First-principles data

tantalum niobium oxide Ta4Nb2O15 (Cm)
functional: r2SCAN meta-GGA
average bond length from Ta to its 5 closest atoms: 1.979 Å
average bond length from Nb to its 5 closest atoms: 1.978 Å

ordered AlTa0.5Nb0.5O4 (Cm)
functional: DFT (PBE)
average bond length from Ta to its 5 closest atoms: 1.962 Å
average bond length from Nb to its 5 closest atoms: 1.959 Å

ordered Ta1.5Nb0.5O5 (Pm)
functional: DFT (PBEsol)
average bond length from Ta to its 5 closest atoms: 1.925 Å
average bond length from Nb to its 5 closest atoms: 1.921 Å